Simulation summary

We ran r2SCAN with HSE06 band edges on the point defect Agᵢ in ZnInGaO₄ (R3m) (at the chemical-potential limit giving the lowest formation energy, Δμ(Ag) = 0 eV (elemental reference)) (remark: a lower state may be missing; not checked against measurements) and found that its ΔE_f(q = +2) with the Fermi energy at the VBM is 0.30 eV, its ΔE_f(q = +1) with the Fermi energy at the VBM is 1.20 eV and its formation energy for E_F in the middle of the band gap is 2.71 eV.

We ran transition-state theory on HSE06-D3(BJ)//r2SCAN+rVV10 on the reaction O-H* + Si(nPr)Cl3 → O-Si(nPr)Cl2* + HCl (Si(nPr)Cl3 = trichloro(propyl)silane) on methylated a-SiO₂ representing SiOCH, with surface densities of 2.8 nm⁻² for Si-CH₃ and 1.4 nm⁻² for OH (1.45 nm² supercell, gas pressure 10 Pa) (remark: r2SCAN+rVV10 missed its lab check on sticking probabilities; one patch of a glass that a learned potential made; the slab may have a lower form) and found that its log10 of the net rate per site in s⁻¹ at 150 °C, for this reaction in the absence of competing ones is -7.2, its log10 of the net rate per site in s⁻¹ at 250 °C, for this reaction in the absence of competing ones is -6.3, its log10 of the net rate per site in s⁻¹ at 350 °C, for this reaction in the absence of competing ones is -5.6 and its log10 of the net rate per site in s⁻¹ at 450 °C, for this reaction in the absence of competing ones is -5.2.

When a C atom (in C4H10AlO; bonded to 3 H and C; 2.8 Å above the adsorbate-free surface's top heavy atom) of reacted AlMe2(OiPr) (split into C4H10AlO (on Mo) and CH3 (on Mo)) on bare Mo(110) surface (at a coverage of 0.89/nm²) is calculated with r2SCAN+rVV10 (remark: other products may be lower), the smallest bond length d(C–H) is 1.09 Å, the maximum C–H bond length is 1.11 Å and the interatomic distance between bonded C atoms is 1.51 Å.

When the reaction Si-H + H2 → Si-H + H2 of one molecule with one Si-H bond in hydrogenated amorphous silicon carbide (SiC:H) with 42% H (modelled as Si40C44H60) (at one 1.49 Å bond picked for a low transition state, with the attacked Si bonded to 1 H and 3 C, and the leaving H to 1 Si) is calculated with r2SCAN+rVV10 (remark: this method missed its lab check on reaction energies; the glass is a bond-switching model; an exchange, so it measures only a rearrangement of the glass), the ΔE_rxn (vs. free molecule + empty glass, by-product removed to the gas phase, negative = favourable) is 0.00 eV.

We ran ωB97X-D3(BJ) on gaseous Sb(vinyl)⁺ (doublet, cation of: vinylantimony) and found that its Sb–C interatomic distance (central atom to ligand) is 2.044 Å.

We ran DFT-PBEsol on the B step (close-packed, with a triangular microfacet) on the (111) surface of Ag (Fm-3m) (unreconstructed, one layer high, from the vicinal (775) surface with terraces 15.7 Å wide, for the Ag atom with 7 neighbours within 3.44 Å) and found that its outward displacement from the bulk position normal to the vicinal surface is -0.12 Å, its average relative bond-length change Δd/d_bulk is -1.6 % and its occupied d-band center relative to the Fermi level is -4.07 eV.

We ran DFT-r2SCAN on carbon interstitial at the I_2 intrinsic stacking fault on the (0001) plane in Ru (P6₃/mmc) and found that its Q_Bader(C), lowest-energy fault site is -0.91 e, its nearest-neighbour distance of C at the lowest-energy site in the fault is 2.025 Å, its Bader charge of C far from the fault is -0.90 e, its shortest interatomic distance to C at a site far from the fault is 1.999 Å and its V_rel (far from the fault) is 8.0 Å^3.

We ran DFT-r2SCAN on an O atom (bonded to 2 In, 1 Ga and 1 Zn; to 2 In and 1 Ga without the defect; 2.70 Å from the defect) at an O vacancy holding two H (charge 0; as two H on metals; the missing O was bonded to 1 In and 3 Zn; nearest metals Zn at 1.8 Å, In at 2.1 Å, Zn at 2.1 Å, Zn at 2.6 Å and Zn at 3.5 Å) in a-In–Ga–Zn–O with cation ratio In:Ga:Zn = 1:1:2 (remark: such values missed their lab check; a learned potential made the glass) and found that its ¹⁷O quadrupole coupling C_Q (eQV_zz/h) is 4.74 MHz and its electric-field-gradient (EFG) asymmetry η is 0.61.

When a C atom (in C9H24HfN3; bonded to 2 H, N and C; one of 3 alike) of the adsorbed product of the step O-H* + Hf(NEtMe)4 → O-Hf(NEtMe)3* + HNEtMe on hydroxylated α-Al₂O₃(0001) surface with 15.3 bridging OH groups per nm² (at a coverage of 0.73/nm²) is calculated with r2SCAN ΔSCF on r2SCAN+rVV10 geometries (remark: its lab check passed, but had no case like this; the product may have lower forms), the C 1s BE (vs. E_vac of the adsorbate-free surface, one-point calibration to experiment) is 289.26 eV.

When gaseous GeHF (name: fluorogermylene) is calculated with ωB97M-V//ωB97X-D3(BJ), the ΔE for cation relaxation from the neutral equilibrium structure is -0.18 eV and the ΔE for anion relaxation from the neutral equilibrium structure is -0.09 eV.

In experiments on Ga2O3 (R-3c), a = 4.979, c = 13.429 Å (α (corundum type), 297 K, X-ray diffraction). When α-Ga₂O₃ (R3̄c) is calculated with HSE06 (as a correction to r2SCAN forces), the lattice parameter a is 4.986 Å and the c-axis length is 13.454 Å.

When vacant O site in amorphous In–Ga oxide (In:Ga = 2:1) (E_F at CBM, ½O₂ as reference state, 180-atom structure no. 5) is calculated with DFT-r2SCAN (remark: a learned potential made the glass; not checked against measurements; corrected for the glass's own relaxation), the formation energy at the most stable site in charge state +2 is 0.98 eV.